First-principles data

* Ti3O3N2 (space group Cmcm, #63), vacant nitrogen site (Va_N): r²SCAN with HSE06 band edges (remark: further charges may be stable) (3+/+) thermodynamic transition level above the valence band edge 1.92 eV, (3+/+) thermodynamic transition level below the conduction band edge 0.81 eV
* B6P (space group R-3m, #166), selenium atom occupying a phosphorus lattice site (Se_P): r²SCAN with HSE06 band edges (remark: further charges may be stable) ZPL energy for hole capture by the 0 charge state 2.10 eV, relaxation energy for hole capture in charge state 0 0.43 eV, average phonon energy for hole capture in charge state 0 39 meV, Huang–Rhys factor S (lower bound, hole capture, q = 0) 10.9, classical activation barrier to radiationless hole capture at a centre of charge 0 1.61 eV, emission peak energy for radiative hole capture in charge state 0 1.67 eV
* PdPt2 (space group I4/mmm, #139), (1 0 3) surface, outermost layer PdPt2, subsurface PdPt2: DFT (r2SCAN) isotropic part of the surface stress tensor (positive for tension) 3.8 N/m
* GeSi2O6 (space group C2/c, #15), nitrogen atom occupying an oxygen lattice site (N_O), Wyck. 8f, x/a = 0.11, y/b = 0.3, z/c = 0.15: r²SCAN with HSE06 band edges (remark: further charges may be stable) number of unpaired electrons per defect of charge 0 1, number of unpaired electrons per defect of charge -1 0.00
* CuVCl4 (space group P2/m, #10): r²SCAN+U+rVV10 Φ_monolayer 6.04 eV, monolayer total magnetic moment 2 μB per formula unit, monolayer thickness between outermost atomic centers 2.90 Å, center-to-center distance between adjacent layers in the bulk 5.74 Å, minimum interatomic separation between neighbouring layers 3.58 Å
* CaSi2B2O8 (space group P-1, #2), (1 -1 0) surface, outermost layer 2 B, subsurface CaO4: DFT (r2SCAN) surface energy per unit area 0.66 J/m2
* CaAuSn (space group F-43m, #216), calcium vacancy migration, path: the easiest: r²SCAN on a learned potential's paths migration energy barrier 1.52 eV
* K2SnCl6 (space group P21/c), (010) surface, ending in Cl over Cl, from the bulk band edges: r²SCAN+rVV10 ionization energy 7.84 eV